Simulation summary

compound; symmetry; case; functional; remark; result; observed
wurtzite SiGe; P63mc; -2.4% biaxial strain in the (0001) plane; GFN1-xTB (tight binding); -; calculated band-gap energy 0.3 eV; Si0.5Ge0.5 (alloy, amorphous): optical gap 1.45 eV (film, hydrogenated a-Si,Ge:H, about 50 at.% Ge, glow discharge, Tauc plot)
NaCa2AsO; P4/mmm, tetragonal; -; MACE-MPA-0+D3(BJ) (machine-learned potential); -; "c44 35.00 GPa; isotropic Poisson ratio (VRH) 0.226; longitudinal sound speed in the polycrystalline material 6.010 km/s; transverse elastic wave velocity in the polycrystal 3.578 km/s; Debye temperature (elastic) 440.5 K"; -
cubic double perovskite Sr2MgMoO6; -; -; r2SCAN; -; highest Γ-point phonon frequency of the simulation cell 843.5 cm^-1; -
Zr6Zn4InSn; I4/mmm, tetragonal; -; rev-vdW-DF2; doubtful: it includes the strain energy of another functional's geometry; enthalpy of mixing ΔH_mix from the P4/mmm end members Zr3Zn2In and Zr3Zn2Sn -9.049 meV per atom; -
ordered CaZn2Al1.5Ga0.5; C222, orthorhombic; -; PET-OMAD-S (machine-learned potential); -; atomic volume 19 Å^3/atom; -
HfTiTa2Ge2; P4mm; -; HISS; -; calculated band-gap energy 0.0 eV; -
cubic CsPbCl3; Pm-3m; -; M06-SX; -; calculated Eg (direct) 3.190 eV; -
ordered Ga0.5Al1.5NBi; Cmm2, orthorhombic; -; LDA; without LO-TO splitting; highest-frequency Γ mode without LO–TO splitting 757 cm^-1; -